First-principles data

Crystal & Symmetry & System & Functional & Remark & Result \\
\hline
CsH2KPd & Pnma & - & DFT (r2SCAN) & - & volume 25.4 Å^3/atom \\
F3FeK & I4/mcm & - & r2SCAN+U & - & max. AM spin splitting 0.05 eV; avg. altermagnetic splitting ΔE_avg 0.013 eV; energy by which the lowest altermagnetic ordering is favored over its best non-AM competitor 9.9 meV per magnetic atom \\
BeNbPt & Pnma & - & DFT (r2SCAN) & - & net magnetization 0.00 μ_B/atom \\
Li2YCo3O8 & R-3m & - & DFT (r2SCAN) & - & ρ_calc 4.58 g/cm³; decomposition energy ΔEd (compound minus competing phases) 84 meV per atom; cohesive energy per atom 5.03 eV per atom; density of states at the Fermi energy 0.22 per eV per atom \\
Li3Ni8O20Si4 & P-1 & - & r2SCAN+U & the magnetic order is undecided & largest local moment 1.68 μB; magnetic polarization J 0.40 T; absolute DOS spin polarization at EF 100 %; energy of the lowest non-ferromagnetic order relative to the ferromagnetic state 3 meV per magnetic atom \\
Sr3CoPdO5 & C2221 & - & r2SCAN+U & - & volume 15.6 Å^3/atom \\
La5Pb3 & P6_3/mcm & spin-paired calculation & DFT (PBE) & - & ρ_calc 7.68 g/cm³; cohesive energy per atom 4.31 eV per atom; density of states at the Fermi energy 1.17 per eV per atom \\
F4V & Fdd2 & - & r2SCAN+U+rVV10 & - & max. AM spin splitting 0.07 eV; avg. altermagnetic splitting ΔE_avg 0.013 eV; energy by which the lowest altermagnetic ordering is favored over its best non-AM competitor 0.9 meV per magnetic atom \\
Cl3Cs2I3Th & Pmn2_1 & - & hybrid DFT (HSE06) & - & theoretical Eg^dir 4.70 eV \\
CaCo3Si2 & Imma & - & DFT (r2SCAN) & - & largest local moment 0.94 μB; magnetic polarization J 0.00 T; absolute DOS spin polarization at EF 0.0 %; energy of the lowest non-ferromagnetic order relative to the ferromagnetic state -25 meV per magnetic atom \\
PdSn4 & Ccce & - & DFT (r2SCAN) & - & ρ_calc 8.00 g/cm³; decomposition energy ΔEd (compound minus competing phases) 55 meV per atom; cohesive energy per atom 3.58 eV per atom; density of states at the Fermi energy 0.32 per eV per atom \\
Rb2Te2 & P2/m & - & r2SCAN with spin-orbit coupling & - & VBM spin splitting (r2SCAN) 0.000 meV; Rashba parameter at the VBM (r2SCAN) 0.00 eV Å; conduction-band-edge spin splitting calculated with r²SCAN 0.000 meV; CBM Rashba splitting parameter calculated with r²SCAN 0.00 eV Å; valley splitting energy at the top of the valence band with the r2SCAN meta-GGA 0.000 meV \\
F2LiO2Os & I4_1md & - & DFT (r2SCAN) & - & largest local moment 0.87 μB; magnetic polarization J 0.00 T; energy of the lowest non-ferromagnetic order relative to the ferromagnetic state -46 meV per magnetic atom \\
Al2Mn2Th & I4/mmm & - & DFT (r2SCAN) & - & net magnetization 0.00 μ_B/atom \\
orthorhombic Ca2Si & Pnma & - & GLLB-SC & - & theoretical Eg,dir − Eg (GLLB-SC) 0.00 eV \\
NbSbO & P4/nmm & - & DFT (r2SCAN) & - & ρ_calc 6.71 g/cm³; decomposition energy ΔEd (compound minus competing phases) 324 meV per atom; cohesive energy per atom 5.17 eV per atom; density of states at the Fermi energy 0.44 per eV per atom \\